With r2SCAN meta-GGA, we obtain for tetragonal GeMg4O8Si in I-4 a relative permittivity εr (electronic contribution, averaged over directions) of 2.747, a static refractive index n(0) averaged over directions of 1.657 and a double refraction (ne − no) of -0.008.

With OFR2, we obtain for tetragonal BaGePdSi2 in I4mm a V/N of 20.2 Å³ per atom.